Calculated properties

| Compound | Space group | Case | Theory | Remark | Result |
|---|---|---|---|---|---|
| Ba<sub>2</sub>TiSnO<sub>6</sub> | P4/mmm | +3% uniaxial strain along [110] | DFT (r2SCAN) | doubtful | effective mass of electrons 0.75 m_0 |
| thiospinel Co<sub>3</sub>S<sub>4</sub> | - | +2.4% shear strain between [110] and [001] | SevenNet-l3i5 (machine-learned potential) | - | total energy per atom referenced to zero strain 0.942 meV/atom; τ<sub>shear</sub> 0.876 GPa |
| Fe<sub>2</sub>PtPd | P4/mmm | -1% biaxial strain in the (100) plane | EAM (force field) | - | V/N 12.9 Å³ per atom |
| SnReS<sub>2</sub>Se<sub>2</sub> | P3m1 | - | vdW-DF-C09 | - | D(E) averaged from about 0.2 eV below to about 0.2 eV above E<sub>F</sub> 0.526 states/eV per atom |